First-principles data

| Formula | Symmetry | Case | Theory | Result |
|---|---|---|---|---|
| Sn2SSe | I4_1/amd | - | GGA-PBEsol | calculated bandgap energy 0.00 eV |
| In2CH2 | P-3m1 | - | HSE06 | calculated bandgap energy 1.80 eV |
| Ta2Ru | P-3m1 | - | r2SCAN-L | mean atomic volume 16.5 Å³ per atom |
| LiFeF6 | R-3 | +3.6% shear strain between [0001] and [11-20] | r²SCAN | lowest q = 0 optical phonon frequency ν_opt (minus sign if imaginary) 108.3 1/cm |
| Rh3Co | Pm-3m | - | LDA | magnetic moment per atom 0.58 μB/atom |
| Ge5S2Se2Te | R3m | - | r²SCAN | mean atomic volume 23.6 Å³ per atom |
| Sc2SiGeO7 | Cm | - | HSE06+BSE | electron–hole binding energy of the lowest direct excitonic state 1.095 eV; energy of the lowest optically active exciton 5.530 eV; n(589 nm) with excitonic effects 1.910 |
| Si4Ge2SnC | Cm | - | PET-OMat-S (machine-learned potential) | transverse sound velocity vt of the polycrystalline aggregate 2.869 km s⁻¹; Debye temperature derived from elastic moduli 346.7 K |